Computed values

With r2SCAN meta-GGA, we obtain for AgCd2AlS4 (I-42m) an inverse absorption coefficient α⁻¹ at 30.4 nm from time-dependent density functional theory of 31.0 nm, an inverse absorption coefficient α⁻¹ at 58.4 nm from time-dependent density functional theory of 17.5 nm, a TDDFT reflectance at 30.4 nm of 0.25 % and a TDDFT reflectance at 58.4 nm of 4.3 %.

With r2SCAN meta-GGA, we obtain for Ga1 Mo4 S4 Se4 (#216) an inverse absorption coefficient α⁻¹ at 30.4 nm from time-dependent density functional theory of 27.4 nm, an inverse absorption coefficient α⁻¹ at 58.4 nm from time-dependent density functional theory of 10.6 nm, a TDDFT reflectance at 30.4 nm of 0.20 % and a TDDFT reflectance at 58.4 nm of 19.4 %.

With r2SCAN meta-GGA, we obtain for Fe4 Ir1 (#87) an inverse absorption coefficient α⁻¹ at 30.4 nm from time-dependent density functional theory of 15.8 nm, an inverse absorption coefficient α⁻¹ at 58.4 nm from time-dependent density functional theory of 6.2 nm, a TDDFT reflectance at 30.4 nm of 1.23 % and a TDDFT reflectance at 58.4 nm of 16.8 %.

With r2SCAN meta-GGA, we obtain for FeSb3O7 (P21) an inverse absorption coefficient α⁻¹ at 30.4 nm from time-dependent density functional theory of 19.1 nm, an inverse absorption coefficient α⁻¹ at 58.4 nm from time-dependent density functional theory of 9.2 nm, a TDDFT reflectance at 30.4 nm of 0.59 % and a TDDFT reflectance at 58.4 nm of 9.8 %.

Calculations on B4 Gd1 Hf1 (#191) with r2SCAN meta-GGA yield an inverse absorption coefficient α⁻¹ at 30.4 nm from time-dependent density functional theory of 13.8 nm, an inverse absorption coefficient α⁻¹ at 58.4 nm from time-dependent density functional theory of 11.0 nm, a TDDFT reflectance at 30.4 nm of 1.73 % and a TDDFT reflectance at 58.4 nm of 12.8 %.

With r2SCAN meta-GGA, we obtain for LuMnSi (Pnma) an inverse absorption coefficient α⁻¹ at 30.4 nm from time-dependent density functional theory of 14.3 nm, an inverse absorption coefficient α⁻¹ at 58.4 nm from time-dependent density functional theory of 38.4 nm, a TDDFT reflectance at 30.4 nm of 1.05 % and a TDDFT reflectance at 58.4 nm of 3.76 %.

With r2SCAN meta-GGA, we obtain for Mn2 O4 Si1 (#62) an inverse absorption coefficient α⁻¹ at 30.4 nm from time-dependent density functional theory of 18.5 nm, an inverse absorption coefficient α⁻¹ at 58.4 nm from time-dependent density functional theory of 7.4 nm, a TDDFT reflectance at 30.4 nm of 0.86 % and a TDDFT reflectance at 58.4 nm of 12.3 %.

With r2SCAN meta-GGA, we obtain for NbO(AsO4) (P4/n) an inverse absorption coefficient α⁻¹ at 30.4 nm from time-dependent density functional theory of 12.5 nm, an inverse absorption coefficient α⁻¹ at 58.4 nm from time-dependent density functional theory of 8.3 nm, a TDDFT reflectance at 30.4 nm of 1.2 % and a TDDFT reflectance at 58.4 nm of 9 %.

Calculations on Bi2 Mo1 O6 (#64) with r2SCAN meta-GGA yield an inverse absorption coefficient α⁻¹ at 30.4 nm from time-dependent density functional theory of 13.8 nm, an inverse absorption coefficient α⁻¹ at 58.4 nm from time-dependent density functional theory of 9.5 nm, a TDDFT reflectance at 30.4 nm of 0.77 % and a TDDFT reflectance at 58.4 nm of 8.2 %.

With r2SCAN meta-GGA, we obtain for Mn1 S6 Ti2 (#164) an inverse absorption coefficient α⁻¹ at 30.4 nm from time-dependent density functional theory of 52.3 nm, an inverse absorption coefficient α⁻¹ at 58.4 nm from time-dependent density functional theory of 11.7 nm, a TDDFT reflectance at 30.4 nm of 0.07 % and a TDDFT reflectance at 58.4 nm of 20.1 %.

With r2SCAN meta-GGA, we obtain for C1 N3 Ti4 (#166) an inverse absorption coefficient α⁻¹ at 30.4 nm from time-dependent density functional theory of 12.3 nm, an inverse absorption coefficient α⁻¹ at 58.4 nm from time-dependent density functional theory of 5.4 nm, a TDDFT reflectance at 30.4 nm of 1.17 % and a TDDFT reflectance at 58.4 nm of 20.9 %.

Calculations on rock-salt BaS (#225) with r2SCAN meta-GGA yield an inverse absorption coefficient α⁻¹ at 30.4 nm from time-dependent density functional theory of 122.3 nm, an inverse absorption coefficient α⁻¹ at 58.4 nm from time-dependent density functional theory of 7.9 nm, a TDDFT reflectance at 30.4 nm of 0.48 % and a TDDFT reflectance at 58.4 nm of 11.3 %.

With r2SCAN meta-GGA, we obtain for O6 Ru1 Sr3 (#14) an inverse absorption coefficient α⁻¹ at 30.4 nm from time-dependent density functional theory of 17.6 nm, an inverse absorption coefficient α⁻¹ at 58.4 nm from time-dependent density functional theory of 10.1 nm, a TDDFT reflectance at 30.4 nm of 1.79 % and a TDDFT reflectance at 58.4 nm of 5.1 %.

With r2SCAN meta-GGA, we obtain for B1 Ti1 (#62) an inverse absorption coefficient α⁻¹ at 30.4 nm from time-dependent density functional theory of 10.0 nm, an inverse absorption coefficient α⁻¹ at 58.4 nm from time-dependent density functional theory of 12.4 nm, a TDDFT reflectance at 30.4 nm of 1.46 % and a TDDFT reflectance at 58.4 nm of 24.1 %.

With r2SCAN meta-GGA, we obtain for Al2 Ga2 Mn3 (#12) an inverse absorption coefficient α⁻¹ at 30.4 nm from time-dependent density functional theory of 34.9 nm, an inverse absorption coefficient α⁻¹ at 58.4 nm from time-dependent density functional theory of 22.8 nm, a TDDFT reflectance at 30.4 nm of 0.23 % and a TDDFT reflectance at 58.4 nm of 5.2 %.

With r2SCAN meta-GGA, we obtain for Ir1 O4 Sr2 (#139) an inverse absorption coefficient α⁻¹ at 30.4 nm from time-dependent density functional theory of 13.9 nm, an inverse absorption coefficient α⁻¹ at 58.4 nm from time-dependent density functional theory of 9.3 nm, a TDDFT reflectance at 30.4 nm of 2.16 % and a TDDFT reflectance at 58.4 nm of 5.8 %.